1. Ba2NbO6Ti (Fm-3m, cubic), (110) slab: r2SCAN γ_surf 1.45 J/m²
2. Y2Zn17 (R-3m, rhombohedral), (10-11) slab: r2SCAN γ_surf 1.27 J/m²
3. Al2B6Mg2O (R-3m, rhombohedral), (0001) slab: r2SCAN γ_surf 1.83 J/m²
4. Cs4MgBi2 (P21/c), (110) surface: r2SCAN (remark: perhaps lowered by a distortion) γ_surf 0.18 J/m²
5. LiO9Sr6Y2 (P-31m, trigonal), (2-1-11) slab: r2SCAN γ_surf 0.59 J/m²
6. Ga2Ge2Li (I-42d, tetragonal), (001) slab: r2SCAN γ_surf 0.66 J/m²
7. Cl6LiV (R-3, rhombohedral), (2-1-16) slab: r2SCAN+rVV10 (remark: perhaps lowered by a distortion) γ_surf 0.22 J/m²
8. PtGa5 (I4/mcm), (100) surface: r2SCAN γ_surf 0.82 J/m²
9. CdNSc3 (Pm-3m, cubic), (310) slab: r2SCAN γ_surf 1.79 J/m²
10. STl2 (P63/mmc, hexagonal), (0001) slab: r2SCAN+rVV10 γ_surf 0.15 J/m²
11. half-Heusler CoSnTa, (111) slab, nonmagnetic calculation: r2SCAN+rVV10 (remark: may be polar) γ_surf 2.57 J/m²
12. orthorhombic ZnSnN2 (Pna21), (320) surface: r2SCAN (remark: may be polar) γ_surf 1.70 J/m²
13. Dy9H11S8 (R-3m, rhombohedral), (0001) slab: r2SCAN+rVV10 γ_surf 1.38 J/m²
14. B5NbSc2 (Pmma, orthorhombic), (111) slab: r2SCAN γ_surf 2.78 J/m²
15. CaO4Sb2 (P42/mbc, tetragonal), (201) slab: r2SCAN γ_surf 0.44 J/m²
16. TbNiSi2 (Cmcm), (110) surface, no spin: r2SCAN γ_surf 1.57 J/m²
17. BF4NO (P212121, orthorhombic), (203) slab: r2SCAN+rVV10 γ_surf 0.27 J/m²
18. TaV3O10 (P4/n), (112) surface: r2SCAN+rVV10 (remark: perhaps lowered by a distortion) γ_surf 0.83 J/m²
19. TaO (Pm-3m), (210) surface: PBEsol γ_surf 2.35 J/m²
20. Fe3Ni (P4/mmm, tetragonal), (102) slab: r2SCAN γ_surf 2.42 J/m²
21. NbFeRuAl (P4/nmm), (111) surface, no spin: r2SCAN γ_surf 3.18 J/m²
22. C4CuGa7Ta16 (R3m, rhombohedral), (0001) slab: r2SCAN γ_surf 2.29 J/m²
23. Pt2Te2Zn (R-3m, rhombohedral), (0001) slab: r2SCAN+rVV10 γ_surf 0.38 J/m²
24. spinel O4Rh2Zn, (211) slab: r2SCAN (remark: may be polar) γ_surf 1.90 J/m²
25. PbRh3Sn2 (P-62m, hexagonal), (10-10) slab: r2SCAN γ_surf 1.28 J/m²
26. Al8BaCa (P4/mmm, tetragonal), (113) slab: r2SCAN γ_surf 0.87 J/m²
27. Br2Ca2O (Pnma, orthorhombic), (001) slab: r2SCAN γ_surf 0.22 J/m²
28. LiNiRhSb (P4/nmm, tetragonal), (100) slab, nonmagnetic calculation: r2SCAN γ_surf 1.03 J/m²
29. Ag2CuTaTe4 (P-42m, tetragonal), (110) slab: r2SCAN γ_surf 0.41 J/m²
30. PPtW (Pnma, orthorhombic), (210) slab: PBEsol γ_surf 1.39 J/m²
31. HfOZr (P21/c, monoclinic), (012) slab: r2SCAN γ_surf 2.11 J/m²
32. BiCdSc (P4/nmm, tetragonal), (001) slab: r2SCAN+rVV10 γ_surf 0.50 J/m²